* alpha-Al$_2$O$_3$, $\mathrm{Ge_{Al}}$–$\mathrm{F_{O}}$ complex: DFT-r2SCAN (remark: some electrons of F_O–Ge_Al(-3) may be the host's own; some electrons of F_O–Ge_Al(-4) may be the host's own) (4-/3-) thermodynamic transition level above the valence band edge 6.70 eV
* trigonal MgHgS$_2$ (space group P3m1), $\mathrm{Hg_{S}}$ defect, site 1a at 0 0 0.63: r2SCAN with HSE06 band edges (0/2+) thermodynamic transition level above the valence band edge 1.35 eV, (0/2+) thermodynamic transition level below the conduction band edge 0.38 eV
* orthorhombic InVO$_4$, $\mathrm{O_{i}}$ defect: r2SCAN with HSE06 band edges (0/1+) thermodynamic transition level above the valence band edge 1.69 eV, (0/1+) thermodynamic transition level below the conduction band edge 3.02 eV, (1-/0) thermodynamic transition level above the valence band edge 3.31 eV, (1-/0) thermodynamic transition level below the conduction band edge 1.40 eV, (2-/1-) thermodynamic transition level above the valence band edge 3.38 eV, (2-/1-) thermodynamic transition level below the conduction band edge 1.33 eV
* wurtzite AlN, $\mathrm{Hf_{Al}}$ defect: DFT-r2SCAN (0/1+) thermodynamic transition level above the valence band edge 4.33 eV, (1-/0) thermodynamic transition level above the valence band edge 4.87 eV
* baddeleyite (ZrO$_2$), $\mathrm{V_{O}}$–$\mathrm{F_{O}}$ complex: DFT-HSE06 (1-/0) thermodynamic transition level above the valence band edge 5.05 eV, (1-/0) thermodynamic transition level below the conduction band edge 0.15 eV
* tetragonal AgGa$_2$AsSe$_2$ (space group I-4m2), $\mathrm{Se_{As}}$ defect: r2SCAN+rVV10 with HSE06 band edges (0/1+) thermodynamic transition level above the valence band edge 0.90 eV, (0/1+) thermodynamic transition level below the conduction band edge 0.01 eV
* tetragonal Cu$_2$InAlS$_4$ (space group I-4), $\mathrm{Si_{Al}}$ defect: DFT-HSE06 (remark: further charges may be stable) (0/1+) thermodynamic transition level above the valence band edge 2.03 eV, (0/1+) thermodynamic transition level below the conduction band edge 0.03 eV
* monoclinic MgTi$_2$O$_2$(PO$_4$)$_2$ (space group P2$_1$/c), $\mathrm{V_{O}}$ defect, site 4e at 0.23 0.16 1.0: r2SCAN with HSE06 band edges (remark: further charges may be stable) (1+/2+) thermodynamic transition level above the valence band edge 3.59 eV, (1+/2+) thermodynamic transition level below the conduction band edge 1.48 eV
* monoclinic BiCuO$_2$ (space group P2$_1$/m), $\mathrm{Sn_{Bi}}$ defect: r2SCAN+rVV10 with HSE06 band edges (0/1+) thermodynamic transition level above the valence band edge 1.13 eV, (0/1+) thermodynamic transition level below the conduction band edge 0.70 eV, (1-/0) thermodynamic transition level above the valence band edge 1.20 eV, (1-/0) thermodynamic transition level below the conduction band edge 0.63 eV
* Aurivillius-phase SrBi$_2$Nb$_2$O$_9$ (space group Cmc2$_1$), $\mathrm{Bi_{Nb}}$ defect: r2SCAN with HSE06 band edges (2-/0) thermodynamic transition level above the valence band edge 2.12 eV, (2-/0) thermodynamic transition level below the conduction band edge 1.51 eV
* clinoenstatite (MgSiO$_3$), $\mathrm{Al_{Si}}$ defect, site 4e at 0.05 0.16 0.82: DFT-HSE06 (1-/0) thermodynamic transition level above the valence band edge 1.35 eV, (1-/0) thermodynamic transition level below the conduction band edge 5.39 eV
* trigonal AgScP$_2$Se$_6$ (space group P-31c), $\mathrm{Br_{Se}}$ defect: DFT-HSE06 (remark: further charges may be stable) (1-/1+) thermodynamic transition level above the valence band edge 1.04 eV, (1-/1+) thermodynamic transition level below the conduction band edge 1.35 eV
* rhombohedral CdGa$_4$As$_4$S (space group R3m), $\mathrm{V_{Cd}}$ defect: DFT-HSE06 (remark: further charges may be stable) (2-/1-) thermodynamic transition level above the valence band edge 0.53 eV, (2-/1-) thermodynamic transition level below the conduction band edge 0.71 eV
* rhombohedral MoS$_2$, $\mathrm{Re_{Mo}}$ defect: r2SCAN+rVV10 with HSE06 band edges (0/1+) thermodynamic transition level above the valence band edge 1.18 eV, (0/1+) thermodynamic transition level below the conduction band edge 0.24 eV
* orthorhombic Mg$_3$Nb$_2$O$_8$ (space group Cmce), $\mathrm{O_{i}}$ defect: r2SCAN with HSE06 band edges (2-/1-) thermodynamic transition level above the valence band edge 3.20 eV, (2-/1-) thermodynamic transition level below the conduction band edge 2.91 eV
* α-quartz SiO$_2$ (space group P3$_2$21), $\mathrm{Li_{i}}$–$\mathrm{Ga_{Si}}$ complex: DFT-HSE06 (remark: Ga_Si–Li_i(-2) can rearrange into a lower defect; the host may rearrange around Ga_Si–Li_i(-2); some electrons of Ga_Si–Li_i(-2) may be the host's own; Ga_Si–Li_i can rearrange into a lower defect) (2-/0) thermodynamic transition level above the valence band edge 7.42 eV, (2-/0) thermodynamic transition level below the conduction band edge 0.36 eV
* cubic Y$_2$O$_3$ (space group Ia-3), $\mathrm{Ge_{Y}}$ defect: PBE0 (1-/1+) thermodynamic transition level above the valence band edge 4.03 eV
* Cu4CdZnSn2S8 (space group P-42m), Sb on Sn's site, site 1d at 0.5 0.5 0: DFT-HSE06 (0/1+) thermodynamic transition level above the valence band edge 0.67 eV, (0/1+) thermodynamic transition level below the conduction band edge 0.47 eV, (1-/0) thermodynamic transition level above the valence band edge 1.07 eV, (1-/0) thermodynamic transition level below the conduction band edge 0.07 eV
* cubic BeTe (space group F-43m), $\mathrm{H_{i}}$ defect: DFT-HSE06 (1-/1+) thermodynamic transition level above the valence band edge 0.94 eV, (1-/1+) thermodynamic transition level below the conduction band edge 1.75 eV
* monoclinic SiSe$_2$ (space group P2$_1$/c), $\mathrm{F_{Se}}$ defect, site 4e at 0.01 0.05 0.75: r2SCAN+rVV10 with HSE06 band edges (0/1+) thermodynamic transition level above the valence band edge 1.22 eV, (0/1+) thermodynamic transition level below the conduction band edge 2.03 eV, (1-/0) thermodynamic transition level above the valence band edge 2.05 eV, (1-/0) thermodynamic transition level below the conduction band edge 1.20 eV
* alpha-quartz GeO$_2$, $\mathrm{H_{i}}$–$\mathrm{Hf_{Ge}}$ complex: DFT-HSE06 (remark: the host may rearrange around Hf_Ge–H_i(-1)) (1-/1+) thermodynamic transition level above the valence band edge 4.62 eV, (1-/1+) thermodynamic transition level below the conduction band edge 0.84 eV
* CaFe2O4-type SrY$_2$O$_4$, $\mathrm{Zr_{Y}}$ defect, site 4c at 0.08 0.25 0.89: r2SCAN with HSE06 band edges (remark: further charges may be stable) (0/1+) thermodynamic transition level above the valence band edge 4.78 eV, (0/1+) thermodynamic transition level below the conduction band edge 0.53 eV
* monoclinic La$_3$ONS$_2$ (space group C2/m), $\mathrm{V_{La}}$ defect, site 4i at 0.2 0 0.67: DFT-HSE06 (2+/3+) thermodynamic transition level above the valence band edge 0.58 eV, (2+/3+) thermodynamic transition level below the conduction band edge 2.35 eV, (1+/2+) thermodynamic transition level above the valence band edge 0.88 eV, (1+/2+) thermodynamic transition level below the conduction band edge 2.05 eV, (0/1+) thermodynamic transition level above the valence band edge 1.22 eV, (0/1+) thermodynamic transition level below the conduction band edge 1.71 eV
* calcium ferrite-type MgAl$_2$O$_4$, $\mathrm{Mg_{Al}}$ defect, site 4c at 0.06 0.25 0.38: r2SCAN with HSE06 band edges (remark: further charges may be stable) (1-/0) thermodynamic transition level above the valence band edge 1.53 eV, (1-/0) thermodynamic transition level below the conduction band edge 5.60 eV
* cubic Ga$_3$AlSb$_4$ (space group P-43m), $\mathrm{O_{Sb}}$ defect: DFT-HSE06 (1-/1+) thermodynamic transition level above the valence band edge 0.62 eV, (1-/1+) thermodynamic transition level below the conduction band edge 0.44 eV
* monoclinic Zn$_2$TeS (space group Cm), $\mathrm{Pm_{Zn}}$ defect, site 2a at 0.74 0 0.2: r2SCAN with HSE06 band edges (remark: 4f levels left out) (0/1+) thermodynamic transition level above the valence band edge 2.08 eV, (0/1+) thermodynamic transition level below the conduction band edge 0.02 eV
* monoclinic SrCF (space group C2/m), $\mathrm{V_{Sr}}$ defect: r2SCAN with HSE06 band edges (remark: further charges may be stable) (2-/0) thermodynamic transition level above the valence band edge 3.85 eV, (2-/0) thermodynamic transition level below the conduction band edge 1.17 eV
* 4H-SiC (space group P63mc), Sc on Si's site next to Si on C's site: DFT-HSE06 (1+/3+) thermodynamic transition level above the valence band edge 0.90 eV, (1+/3+) thermodynamic transition level below the conduction band edge 2.24 eV, (0/1+) thermodynamic transition level above the valence band edge 0.91 eV, (0/1+) thermodynamic transition level below the conduction band edge 2.23 eV, (1-/0) thermodynamic transition level above the valence band edge 1.42 eV, (1-/0) thermodynamic transition level below the conduction band edge 1.72 eV
* monoclinic InGa$_2$As$_3$ (space group Cc), $\mathrm{As_{i}}$ defect: DFT-HSE06 (0/1+) thermodynamic transition level above the valence band edge 0.80 eV, (0/1+) thermodynamic transition level below the conduction band edge 0.21 eV
* rhombohedral KTlO$_2$ (space group R-3m), $\mathrm{H_{i}}$ defect: DFT-HSE06 (0/1+) thermodynamic transition level above the valence band edge 2.05 eV, (0/1+) thermodynamic transition level below the conduction band edge 0.03 eV
* burpalite (Na$_2$CaZrSi$_2$O$_7$F$_2$), $\mathrm{V_{Na}}$ defect, site 4e at 0.11 0.07 0.12: DFT-HSE06 (remark: further charges may be stable) (1-/0) thermodynamic transition level above the valence band edge 1.01 eV, (1-/0) thermodynamic transition level below the conduction band edge 5.72 eV
* orthorhombic LiCl·H$_2$O (space group Cmcm), $\mathrm{N_{O}}$ defect: r2SCAN with HSE06 band edges (remark: further charges may be stable) (1+/3+) thermodynamic transition level above the valence band edge 0.22 eV, (1+/3+) thermodynamic transition level below the conduction band edge 6.72 eV, (0/1+) thermodynamic transition level above the valence band edge 2.20 eV, (0/1+) thermodynamic transition level below the conduction band edge 4.74 eV, (1-/0) thermodynamic transition level above the valence band edge 3.33 eV, (1-/0) thermodynamic transition level below the conduction band edge 3.61 eV